{"formula": "the reaction CH2C(C)C(CH)CH2* + O* → CH2C(C)C(C)CH2* + OH* on Ru(10-15)", "xc": "harmonic transition-state theory on r²SCAN+rVV10//rev-vdW-DF2", "remark": "the same calculation in rev-vdW-DF2 missed its lab check on barriers", "log10 of the forward rate constant in s⁻¹ (200 °C, per site at unit coverages)": -2.1, "log10 of the forward rate constant in s⁻¹ (300 °C, per site at unit coverages)": 0.6, "log10 of the forward rate constant in s⁻¹ (400 °C, per site at unit coverages)": 2.5, "log10 of the backward rate constant in s⁻¹ (300 °C, per site at unit coverages)": -0.7}
{"formula": "MoO2Br* → MoOBr* + O* on Mo(110)", "xc": "harmonic transition-state theory on r²SCAN+rVV10//rev-vdW-DF2", "remark": "the same calculation in rev-vdW-DF2 missed its lab check on barriers; the saddle has no imaginary mode on a rigid slab; the saddle is mainly another motion than the bond's breaking", "log10 of the forward rate constant in s⁻¹ (200 °C)": 8.7, "log10 of the forward rate constant in s⁻¹ (300 °C)": 9.3, "log10 of the forward rate constant in s⁻¹ (400 °C)": 9.8, "log10 of the backward rate constant in s⁻¹ (300 °C, per site at unit coverages)": 4.0}